{"compound": "Rh deposition reaction Rh(CH2CHCH2)3 (g) + 51/2 O3 (g) → Rh (s) + 9 CO2 (g) + 51/2 O2 (g) + 15/2 H2O (g)", "method": "r²SCAN+rVV10//rev-vdW-DF2", "remark": "this method missed its lab check, putting depositions too far uphill", "ΔE_el for the reaction [eV]": -99.94, "reaction free energy at 200 °C with each gas at 1 bar [eV]": -110.12, "reaction free energy at 300 °C with each gas at 1 bar [eV]": -112.34, "reaction free energy at 400 °C with each gas at 1 bar [eV]": -114.51}
{"compound": "net reaction MoO2Cl2(gas) + 3 CH3CH(CH3)OH(gas) → Mo(solid) + 3 CH3C(CH3)O(gas) + 2 HCl(gas) + 2 H2O(gas)", "method": "r²SCAN+rVV10//rev-vdW-DF2", "remark": "this method missed its lab check, putting depositions too far uphill", "ΔE_el for the reaction [eV]": 2.89, "reaction free energy at 200 °C with each gas at 1 bar [eV]": 0.28, "reaction free energy at 300 °C with each gas at 1 bar [eV]": -0.19, "reaction free energy at 400 °C with each gas at 1 bar [eV]": -0.66}
{"compound": "the reaction 1/3 Ru3(CO)12(g) → Ru(s) + 4 CO(g)", "method": "RPBE//rev-vdW-DF2", "remark": "this method missed its lab check, putting depositions too far uphill", "ΔE_el for the reaction [eV]": 2.75, "reaction free energy at 200 °C with each gas at 1 bar [eV]": -0.05, "reaction free energy at 300 °C with each gas at 1 bar [eV]": -0.58, "reaction free energy at 400 °C with each gas at 1 bar [eV]": -1.11}
{"compound": "reaction Ir(C2H4)2(acac)(g) + 0.05072 (CH3)3CNH2(g) → Ir(s) + 19/23 Hacac(g) + 0.2246 CH3CCH(g) + 2 C2H4(g) + 0.05072 HCN(g) + 8/23 CO(g)", "system": "Hacac: acetylacetone (enol), acac: acetylacetonate", "method": "r²SCAN+rVV10//rev-vdW-DF2", "remark": "this method missed its lab check, putting depositions too far uphill", "ΔE_el for the reaction [eV]": 0.87, "reaction free energy at 200 °C with each gas at 1 bar [eV]": -1.19, "reaction free energy at 300 °C with each gas at 1 bar [eV]": -1.58, "reaction free energy at 400 °C with each gas at 1 bar [eV]": -1.96}